DFT results

Crystal, Case, Method, Remark, Shift in adsorption energy vs. the clean surface (positive if weaker) [eV]
HCO adsorbed on Ru(0001) precovered with 1.3 dmbd per nm², "1.59 nm² cell, dmbd: 2,3-dimethylbutadiene", optB88-vdW//rev-vdW-DF2, the same calculation in rev-vdW-DF2 missed its lab check on clean surfaces; an adsorbed state may be short-lived; the clean surface's cell may differ in width, -0.01
adsorbed NO on Ir(111) (cyclopentadienyl precoverage 1.9 nm⁻²), in-plane cell area 1.61 nm², RPBE//rev-vdW-DF2, the same calculation in rev-vdW-DF2 missed its lab check on clean surfaces; the layer has a lower arrangement that the search missed; the clean surface's cell may differ in width, 0.04
SiCl₄ on Ni/Si-terminated NiSi(111) with preadsorbed acac (1.9 nm⁻²), "1.54 nm² cell, acac: acetylacetonate", r2SCAN+rVV10//rev-vdW-DF2, the same calculation in rev-vdW-DF2 missed its lab check on clean surfaces; the clean surface's cell may differ in width, -0.10
H2 adsorbed on Rh(211) precovered with 7.5 O per nm², 1.07 nm² cell, rev-vdW-DF2, this method missed its lab check on clean surfaces; it may split as it lands, 0.25
SiH₃CH₃ adsorbed on Si-terminated NbSi₂(10-12) with 13.7 × 10¹⁴ atoms/cm² of predeposited Si, in-plane cell area 1.53 nm², rev-vdW-DF2, this method missed its lab check on clean surfaces; the layer has a lower arrangement that the search missed; it binds differently on the clean surface, 0.48
SiH2I2 adsorbed on Si-terminated CoSi2(111) precovered with 3.4 acac per nm², "1.49 nm² cell, acac: acetylacetonate", RPBE//rev-vdW-DF2, the same calculation in rev-vdW-DF2 missed its lab check on clean surfaces; the surface itself rearranges; the layer rearranges into a lower form than its reference; the layer has a lower arrangement that the search missed; the clean surface's cell may differ in width, -0.08
HI adsorbed on Mo(110) precovered with 5.3 I per nm², 1.12 nm² cell, rev-vdW-DF2, this method missed its lab check on clean surfaces; an adsorbed state may be short-lived, 0.36
Al(CH3CH(CH2)CH3)3 adsorbed on Al/Ni-terminated NiAl(110) precovered with 6.1 Cl per nm², in-plane cell area 1.64 nm², RPBE//rev-vdW-DF2, "the same calculation in rev-vdW-DF2 missed its lab check on clean surfaces; the layer rearranges into a higher form than its reference, and a lower one may exist; an adsorbed state may be short-lived; it may split as it lands; the search may have missed a lower arrangement of the layer; it binds differently on the clean surface", 0.46
Pt(CH3)2(CO)2 adsorbed on Si-terminated PtSi(011) (axes b < a < c) precovered with 15.8 Si per nm², 1.58 nm² cell, rev-vdW-DF2, this method missed its lab check on clean surfaces; the surface itself rearranges; it may split as it lands; the search may have missed a lower arrangement of the layer, 0.26
SiH₂I₂ on Mo₃Si(110) with Si termination and an Cl precoverage of 8.9 per nm², in-plane cell area 1.35 nm², RPBE//rev-vdW-DF2, the same calculation in rev-vdW-DF2 missed its lab check on clean surfaces; it may split as it lands; an adsorbed state may be short-lived; it binds differently on the clean surface, 1.11
SiHI₂ on Co/Si-terminated CoSi(100) with preadsorbed Cp (1.9 nm⁻²), in-plane cell area 1.56 nm², r2SCAN+rVV10//rev-vdW-DF2, the same calculation in rev-vdW-DF2 missed its lab check on clean surfaces; the slab's lower magnetic state isn't used; the clean surface's cell may differ in width, 0.22
SiH2I adsorbed on Ni-terminated δ-Ni2Si(100) (axes b < a < c) precovered with 2.9 PF3 per nm², 1.05 nm² cell, rev-vdW-DF2, "this method missed its lab check on clean surfaces; the layer rearranges into a higher form than its reference, and a lower one may exist; a pose with a barely broken bond is lower; an adsorbed state may be short-lived", 0.40
hydrogen adatom on Al-terminated RuAl(100) bearing 16.1 preadsorbed hydrogen atoms per square nanometre, in-plane cell area 1.61 nm², RPBE//rev-vdW-DF2, "the same calculation in rev-vdW-DF2 missed its lab check on clean surfaces; the layer rearranges into a higher form than its reference, and a lower one may exist; the clean surface's cell may differ in width", 0.00
"SiH₃SiHSiH₃/IrSi(011) (b < a < c setting, Si-terminated) with 5.1 F/nm² preadsorbed", in-plane cell area 1.57 nm², r2SCAN+rVV10//rev-vdW-DF2, the same calculation in rev-vdW-DF2 missed its lab check on clean surfaces; a bond is so stretched that an adsorbate may be little more than its pieces; an adsorbed state may be short-lived; an adsorbate has partly split, -0.09
SiH2I2 adsorbed on Si-terminated C54-TiSi2(111) precovered with 3.9 (Cp) per nm², in-plane cell area 1.82 nm², r2SCAN+rVV10//rev-vdW-DF2, the same calculation in rev-vdW-DF2 missed its lab check on clean surfaces; an adsorbed state may be short-lived; it may split as it lands; a pose with a barely broken bond is lower; the layer has a lower arrangement that the search missed; the clean surface's cell may differ in width; it binds differently on the clean surface, 0.00
Mo((CH3)3CN)2(N(CH3)2)2 adsorbed on Si-terminated tetragonal MoSi2(112) precovered with 3.6 I per nm², in-plane cell area 1.65 nm², RPBE//rev-vdW-DF2, the same calculation in rev-vdW-DF2 missed its lab check on clean surfaces; it binds differently on the clean surface, 1.33